HfZrO₄ [Pc, No. 7], point defect S(O), on the O site with 2 Hf + 1 Zr neighbours at a mean 2.11 Å, net spin 0 μB at charge +4 and 1 μB at charge +3, in a metastable form at charge +4 by HSE06 (remark: it has rearranged away from the named sites; one charge is never the lowest (negative U); the host also self-traps holes; such energies were too low in their lab check) => vertical photoionization energy (hole release from charge +4) 3.70 eV
monoclinic HfO₂ [P2₁/c, No. 14], nearest-neighbor Ba(Hf)–Va(O) pair, on the O site with 3 Hf neighbours at a mean 2.08 Å, net spin 1 μB at charge +1 and 0 μB at charge 0 by r2SCAN (remark: one charge is never the lowest (negative U); the host also self-traps holes; such energies were too low in their lab check) => vertical photoionization energy (hole release from charge +1) 1.21 eV
rutile TiO₂ [P4₂/mnm, No. 136], point defect Al(Ti), net spin 1 μB at charge 0 and 0 μB at charge -1 by HISS (remark: depends on the cell's size; the host also self-traps holes; such values missed their lab check) => vertical photoionization energy (hole release from charge 0) 2.52 eV
Si, nearest-neighbor Ga(Si)–In(Si) pair, net spin 1 μB at charge -1 and 0 μB at charge -2 by HISS (remark: the pair isn't bound at some charges; such values missed their lab check) => vertical photoionization energy (electron release from charge -2) 0.31 eV, vertical emission energy if radiative (hole capture at charge -2) 1.10 eV
cubic Y₂O₃, point defect Bi(Y), on the Y site with 6 O neighbours at a mean 2.28 Å, net spin 1 μB at charge -1 and 0 μB at charge -2, in a metastable form at charge -2 by r2SCAN (remark: one charge is never the lowest (negative U); such energies were too low in their lab check) => vertical photoionization energy (electron release from charge -2) 1.93 eV
4H-SiC, nearest-neighbor Ge(Si)–S(C) pair, on the hexagonal site of C and the hexagonal site of Si, net spin 0 μB at charge +2 and 1 μB at charge +1 by HSE06 (remark: the pair isn't bound at some charges; such energies were too low in their lab check) => vertical photoionization energy (electron release from charge +1) 1.15 eV, vertical emission energy if radiative (hole capture at charge +1) 1.99 eV
c-In₂O₃, point defect Nᵢ, net spin 2 μB at charge +1 and 1 μB at charge 0 by HISS (remark: such values missed their lab check) => vertical photoionization energy (electron release from charge 0) 2.13 eV
GaP, point defect P(Ga), net spin 0 μB at charge 0 and 1 μB at charge -1 by HSE06 (remark: such energies were too low in their lab check) => vertical photoionization energy (electron release from charge -1) 0.58 eV, vertical emission energy if radiative (hole capture at charge -1) 1.68 eV
beta-Ga2O3 [C2/m], P on O's site, on the O site with 3 Ga neighbours at a mean 1.91 Å, net spin 1 μB at charge 0 and 0 μB at charge -1 by r2SCAN (remark: one charge is never the lowest (negative U); such energies were too low in their lab check) => vertical photoionization energy (electron release from charge -1) 2.04 eV
zinc-blende SiGe [F-43m], Cu on Si's site, an ordered alloy, net spin 1 μB at charge -2 and 0 μB at charge -3 by HSE06 (remark: such energies were too low in their lab check) => vertical photoionization energy (electron release from charge -3) 0.17 eV, vertical emission energy if radiative (hole capture at charge -3) 0.92 eV